First-principles data

compound & space group & case & functional & remark & result \\
\hline
tetragonal BaTiO3 & P4mm & Na on Ba's site, with the pure elements as reservoirs & HSE06 & the perfect host is probably unstable at 0 K; not checked against measurements & formation energy with Fermi level in mid gap 3.61 eV; most stable charge with Fermi level in mid gap -1 e; formation energy with Fermi level at valence band top (charge +1) 4.07 eV; formation energy with Fermi level at valence band top (charge -1) 5.29 eV \\
diamond cubic Si & Fd-3m & interstitial As, with the pure elements as reservoirs & r2SCAN with HSE06 band edges & a lower state may be missing; not checked against measurements & formation energy with Fermi level in mid gap 4.03 eV; most stable charge with Fermi level in mid gap 0.00 e \\
wurtzite CdSe & P63mc & Cr on Cd's site, with the pure elements as reservoirs & HSE06 & a hybrid suits this metal reservoir poorly; not checked against measurements & formation energy with Fermi level in mid gap 0.39 eV; most stable charge with Fermi level in mid gap 0.00 e; formation energy with Fermi level at valence band top (charge +1) -0.01 eV; formation energy with Fermi level at valence band top (charge 0) 0.39 eV \\
monoclinic As2Se3 & P21/c & Al on As's site, on the 4e site with 3 Se neighbours at a mean 2.42 Å, with the pure elements as reservoirs & HSE06 & not checked against measurements & formation energy with Fermi level in mid gap -1.48 eV; most stable charge with Fermi level in mid gap 0.00 e; formation energy with Fermi level at valence band top (charge 0) -1.48 eV \\
zinc-blende AlAs & F-43m & Sb on As's site, with the pure elements as reservoirs & rev-vdW-DF2 with HSE06 band edges & not checked against measurements & formation energy with Fermi level in mid gap 1.03 eV; most stable charge with Fermi level in mid gap 0.00 e \\
alpha-As2Te3 & C2/m & F on Te's site, on the 4i site with 3 As neighbours at a mean 2.82 Å, with the pure elements as reservoirs & rev-vdW-DF2 with HSE06 band edges & not checked against measurements & formation energy with Fermi level in mid gap -2.06 eV; most stable charge with Fermi level in mid gap 1 e \\
anatase (TiO$_2$) & - & gadolinium on the titanium site (GdTi), each chemical potential set to the energy per atom of the pure element & rev-vdW-DF2 with HSE06 band edges & the guest's 4f shell is frozen; not checked against measurements & formation energy with Fermi level in mid gap 2.07 eV; most stable charge with Fermi level in mid gap -1 e \\
4H-SiC & - & scandium on the silicon site (ScSi), at the 2a Wyckoff position, CN = 4 (C), d$_{avg}$ = 1.88 Å, Δμ$_i$ = 0 for all exchanged species, referenced to the pure elements & HSE06 & a hybrid suits this metal reservoir poorly; not checked against measurements & formation energy with Fermi level in mid gap 1.82 eV; most stable charge with Fermi level in mid gap -1 e; formation energy with Fermi level at valence band top (charge 0) 2.95 eV; formation energy with Fermi level at valence band top (charge -1) 3.39 eV \\
β-MoSi$_2$ & - & ruthenium interstitial ($\mathrm{Ru_{i}}$), each chemical potential set to the energy per atom of the pure element & r2SCAN with HSE06 band edges & an unsure finite-size correction; a lower state may be missing; not checked against measurements & formation energy with Fermi level in mid gap 4.67 eV; most stable charge with Fermi level in mid gap -2 e \\
ferroelectric orthorhombic HfO$_2$ & - & zirconium on the hafnium site (ZrHf), each chemical potential set to the energy per atom of the pure element & rev-vdW-DF2 with HSE06 band edges & not checked against measurements & formation energy with Fermi level in mid gap 0.14 eV; most stable charge with Fermi level in mid gap 0.00 e \\
Pb$_2$ZrTiO$_6$ & R3m & ruthenium interstitial ($\mathrm{Ru_{i}}$), each chemical potential set to the energy per atom of the pure element & rev-vdW-DF2 with HSE06 band edges & a lower state may be missing; not checked against measurements & formation energy with Fermi level in mid gap 2.63 eV; most stable charge with Fermi level in mid gap 2 e \\
wurtzite AlN & P63mc & Ta on Al's site, with the pure elements as reservoirs & HSE06 & a hybrid suits this metal reservoir poorly; not checked against measurements & formation energy with Fermi level in mid gap 2.72 eV; most stable charge with Fermi level in mid gap 2 e; formation energy with Fermi level at valence band top (charge +2) -2.88 eV; formation energy with Fermi level at valence band top (charge +1) 0.46 eV; formation energy with Fermi level at valence band top (charge 0) 4.49 eV; formation energy with Fermi level at valence band top (charge -1) 9.71 eV \\